First-principles data

We ran DFT (PBEsol) on MnFeRh4Al2 (#123) and found that its lattice constant a is 4.212 Å and its lattice constant c is 5.954 Å.